At the DFT-PBEsol level, the [011]-oriented step edge on the (100) face of Pt (space group #225) (no reconstruction, monolayer-high, from the (7 -1 1) vicinal surface with 9.7 Å wide terraces) shows a lowering of the step energy by relaxation (per period) of 198 meV, a number of missing neighbours per period (within 3.32 Å, beyond the terraces') of 1, a step period of 2.77 Å and a step height of 1.96 Å.